DFT results

Calculations on WMo$_{3}$Se$_{2}$Te$_{6}$ (Pmm2, No. 25) with PET-OMat-S (machine-learned potential) (remark: doubtful: it includes the strain energy of another functional's geometry) yield an energy of mixing ΔE$_{mix}$ (reference states: Mo$_{2}$SeTe$_{3}$ and W$_{2}$SeTe$_{3}$, both in space group Pmm2) of 3.917 meV/atom.